compound & symmetry & method & calculated minimum direct energy gap [eV] & calculated band gap with SOC [eV] \\
\hline
Sc2(SeO3)3 & P63/m & HSE06 hybrid DFT & 5.84 & 5.71 \\